| Compound | Space group | System | lab value | Functional | Result |
|---|---|---|---|---|---|
| Ti2Ni (111) surface | Fd-3m | - | - | DFT-r2SCAN | surface formation energy 2.15 J/m2 |
| Ca4LaO(BO3)3 | Cm | neutral La vacancy, La-rich | - | DFT-r2SCAN | ΔE_f 13.04 eV |
| Nb3Te2 | I4/mmm | - | - | r²SCAN+rVV10 | E_form -0.41 eV per atom |
| Ca4Sb2Te | I-42d | - | - | an optimally tuned hybrid (PBE-based) | tuned amount of Fock exchange in the short range 32.1 %; spatial spread of the Wannier orbital on which the hybrid functional is tuned 4.23 Å² |
| CuBe2AlTe4 | I-42m | - | - | r²SCAN+rVV10 | net spin moment 0.00 Bohr magnetons per atom |
| V3GaO (130) surface | Cmcm | - | - | BEEF-vdW, on RPBE's structures | ΔE_ads of H* (DFT, BEEF-vdW) -0.65 eV |
| Nb3Ni (111) surface | Pm-3n | - | - | DFT-r2SCAN | r2SCAN molecular adsorption energy of H2O -1.03 eV |
| columbite-(Mn) (MnNb2O6) | - | - | density 5.27 g/cm³ (columbite, X-ray density) | DFT-r2SCAN | mass density 5.32 g/cm³; energy relative to competing phases -58 meV/atom; cohesive energy 6.44 eV per atom |
| MoRu7 | P-6m2 | Co_{i} | - | DFT-r2SCAN | E_bind (single Co interstitial) -5.68 eV; effective volume of one added cobalt atom 18.1 Å^3; difference in total cell magnetic moment (with minus without one interstitial Co atom) 0.00 μB |
| ZnBeGe2N4 | Pc | neutral N vacancy | - | DFT-r2SCAN | M_tot(with vacancy) − M_tot(pristine) 1 μB |
| Hf3C2N | P-3m1 | - | - | DFT-r2SCAN | mass density 12.99 g/cm³; energy relative to competing phases 7 meV/atom; cohesive energy 7.94 eV per atom; DOS(E_F) 0.15 per eV per atom |
| BiAsS3 | Pnma | - | - | r²SCAN, of the electrons alone, at long wavelengths | RI 3.281; birefringence Δn 0.052 |
| Bi2Ga4S9 | P21/m | - | - | a calculation of effective masses (r²SCAN on HSE06+D3's structure, without spin-orbit coupling) | electron density-of-states effective mass 1.05 m_e; hole DOS mass 2.91 m_e; average effective mass of holes 1.69 m_e; smallest splitting between the lowest and next conduction bands near the conduction band minimum 0.00 eV; minimum directional electron effective mass 0.29 m_e; r²SCAN conduction-band effective mass in the heavy-mass direction 1.33 m_e |
| Cu3SiO4 | Cccm | - | - | r²SCAN+U+rVV10 | calculated energy band gap 1.14 eV |
| Ag(C5H5N)(SCN) | P212121 | - | - | DD-RSH-CAM with spin-orbit coupling | calculated energy band gap 5.37 eV |
| Sc3TeS | Pnma | - | - | DFT-r2SCAN | incompressibility 73 GPa |
| ordered Ga0.25Al0.75N (001) surface | Pm | - | - | r²SCAN+rVV10 | χ (semilocal DFT) 1.98 eV; ionization potential (semilocal DFT) 6.29 eV |
| SmNiGa | Pnma | - | - | DFT-r2SCAN | G-modulus 24 GPa; elastic modulus (E) 65 GPa |
| InNbO4 | P2/c | - | - | DFT-HSE06 | calculated minimum direct band gap 4.95 eV |
| Sc3As2Se | Immm | - | - | DFT-PBEsol | net spin moment 0.00 Bohr magnetons per atom |
| SrCu2S2 | I41/amd | - | - | DFT-r2SCAN | G-modulus 17 GPa; elastic modulus (E) 46 GPa |
| ZnAl2GeN4 (010) surface | Pmn21 | atoms: as cut | - | HSE06, as a correction to r²SCAN | E_vac − E_VBM (HSE06) 6.74 eV; electron affinity (EA) from the HSE06 hybrid functional 2.29 eV |
| Gd2Tl3Sn3 | Pmmm | - | - | DFT-r2SCAN | largest atom-resolved magnetic moment 7.17 μB; net magnetization 0.00 T; absolute DOS spin polarization at E_F 0.00 %; energy change from FM to the most stable non-FM ordering -29 meV per magnetic atom |
| AgCuCdSiTe4 | I-4 | In_{Si} | - | the study of a defect (r²SCAN+rVV10, against HSE06's band edges) | E_form (mid-gap Fermi level, growth conditions favoring the defect) 0.36 eV |
| inverse perovskite Ti3InN | - | - | - | DFT-r2SCAN | largest atom-resolved magnetic moment 0.39 μB; net magnetization 0.00 T; absolute DOS spin polarization at E_F 0.00 %; energy change from FM to the most stable non-FM ordering -8.2 meV per magnetic atom |
| ordered Mg0.5Cd0.5GeP2 | I-4 | B_{Ge} | - | the study of a defect (r²SCAN, against HSE06's band edges) | E_form (mid-gap Fermi level, growth conditions favoring the defect) 1.29 eV; defect formation energy at mid-gap on the lowest-energy site under the most favorable growth conditions 1.29 eV |
| TmFe2Al (0001) surface | P63/mmc | - | - | DFT-r2SCAN | surface formation energy 1.82 J/m2 |
| Ce2Ni3Ru3B4 | P2/m | - | - | DFT-r2SCAN | calculated energy band gap 0.00 eV |
| Na4Ni5O10 | P-1 | - | - | r²SCAN+U | mass density 4.70 g/cm³; energy relative to competing phases 0 meV/atom |
| Ba3FeSbO7 | I4mm | - | - | derived from the filling of voids (a learned potential's choice of filling) | theoretical specific capacity for lithium insertion 38 mAh/g |
| Zr8C4O3 | R-3m | (01-12) surface | - | DFT-r2SCAN | surface formation energy 1.70 J/m2 |
| Fe3Co7 | P4/mmm | - | - | DFT-r2SCAN | E_form -0.12 eV per atom |